Simulation summary

When C40 tantalum disilicide (P6222, hexagonal) is calculated with SevenNet-0 (machine-learned potential), the formation energy is -0.5 eV per atom. As measured, TaSi2 (P6222) has a formation enthalpy of -27.9 kcal/mol (298 K). We ran PBEsol on ordered InP0.2As0.8 (R3m, rhombohedral) and found that its formation energy is -0.2 eV per atom. When ordered Sn0.5Si0.5O2 (Pmn21, orthorhombic) is calculated with r2SCAN (remark: doubtful: it includes the strain energy of another functional's geometry), the formation energy is -2.3 eV per atom. We ran PET-MAD-S 1.6+D3(BJ) (machine-learned potential) on ordered InP0.6As0.4 (R3m, rhombohedral) and found that its formation energy is -0.4 eV per atom. We ran LAK on WMoS2Se2 (Pm, monoclinic) (remark: doubtful: it includes the strain energy of another functional's geometry) and found that its formation energy is -0.7 eV per atom. When lithium tetrafluoroaluminate (LiAlF4) (P-43m, cubic) is calculated with vdW-DF-cx, the formation energy is -3.3 eV per atom. When an atomically thin sheet of Hf3S2Se2Te2 (C2/m, monoclinic) (number of layers: 1) is calculated with PBE+D3(BJ), the formation energy is -1.2 eV per atom. When a sheet of TaAsBr (R3m) (1 layer) is calculated with PBE+D3(BJ), the formation energy is -0.3 eV per atom. When NbW3Se2S6 (Pm, monoclinic) is calculated with PET-OMAD-S (machine-learned potential) (remark: doubtful: it includes the strain energy of another functional's geometry), the formation energy is -0.7 eV per atom. When cesium hexafluorobismuthate (CsBiF6) (R-3, rhombohedral) is calculated with SevenNet-0 (machine-learned potential), the formation energy is -2.2 eV per atom. We ran vdW-DF-C09 on barium strontium hafnium oxide (BaSrHf2O6) (Imm2, orthorhombic) (remark: doubtful: it includes the strain energy of another functional's geometry) and found that its formation energy is -3.7 eV per atom. When Bi3Sb3SeS2Te6 (Cm, monoclinic) is calculated with PBE+D3(BJ), the formation energy is -0.3 eV per atom. When an atomically thin sheet of hafnium zirconium tantalum sulfide (HfZrTaS6) (Cm, monoclinic) (number of layers: 1) is calculated with PBEsol (remark: doubtful: it includes the strain energy of another functional's geometry), the formation energy is -1.4 eV per atom. We ran PBEsol on the Mo-Fe-Cu-Mg compound MoFeCuMg (P4mm, tetragonal) and found that its formation energy is 0.3 eV per atom. We ran PBE on scandium indium gallium nitride (ScInGaN3) (P3m1, trigonal) (remark: doubtful: it includes the strain energy of another functional's geometry) and found that its formation energy is -0.5 eV per atom. We ran PET-OMat-S (machine-learned potential) on MgSiAsP (I212121, orthorhombic) and found that its formation energy is -0.4 eV per atom.